Simulation summary

formula	space group	case	functional	electron affinity [eV]
ZrVO₄	C2/m, #12	(0 1 0) facet, outermost layer ZrVO₄, subsurface ZrVO₄, from the bulk band edges	DFT-HSE06	3.5